PBEsol+D3 predicts that the point defect Cs<sub>Ba</sub> in BaI<sub>2</sub>O<sub>6</sub> (space group #15) (on 1 of 4 sublattice sites) (remark: doubtful: it includes the strain energy of another functional's geometry) has a substitution energy E<sub>sub</sub> of 5.0 eV.

HSE06 gives MgCa<sub>2</sub>BaSe<sub>4</sub> (space group #63) a calculated largest gap near E<sub>F</sub> of 2.777 eV and a calculated HOMO-LUMO energy gap ΔE<sub>HL</sub> of 2.777 eV.

HSE06 predicts that CaHfIrGa (space group F-43m) has a unit cell dimension a of 6.565 angstrom, a crystal density of 11.28 g cm⁻³, an average nearest-neighbour interatomic distance of 2.843 angstrom and an average distance between Hf and its 8 nearest neighbours of 2.843 angstrom.

HISS gives Pt<sub>4</sub>Rh<sub>5</sub>CuRu<sub>10</sub> (space group #156) (far configuration) (remark: doubtful: it includes the strain energy of another functional's geometry) a pair interaction energy E<sub>int</sub> (negative values indicate attraction) of -0.025 eV.

HISS gives the (110) GaMn<sub>4</sub>Hf<sub>5</sub> surface (space group #123) (8.9 Å thin film) a magnetic moment per atom of 1.2 μ_B/atom.

HSE06 gives the (110) InHf<sub>5</sub> surface (space group #123) (4.4 Å thin film) a work function φ of 4.1 eV.

r2SCAN+D3(BJ)-ATM gives In substituting for Zn in Cd2ZnWO6 (space group P21/c) (1 in 4) a calculated largest gap near E<sub>F</sub> of 2.916 eV and a calculated HOMO-LUMO energy gap ΔE<sub>HL</sub> of 0.000 eV.

PBEsol predicts that the point defect Si<sub>As</sub> (site 2 of 2) in Ga<sub>2</sub>InP<sub>2</sub>As (space group #156) (on 1 of 6 sublattice sites) has a substitution energy E<sub>sub</sub> of 1.3 eV.